First-principles data

With rev-vdW-DF2, we obtain for Ta(N(CH3)2)(NH) adsorbed on N-terminated ε-TaN(10-11) a closest Ta(ads)–N(surf) contact of 2.26 Å, a shortest Ta(adsorbate)–Ta(surface) bond length of 2.77 Å, a closest N(ads)–Ta(surf) contact of 2.06 Å, an internal Ta-C bond length of the adsorbate of 2.60 Å, an internal Ta-H bond length of the adsorbate of 2.17 Å and an internal C-H bond length of the adsorbate of 1.15 Å.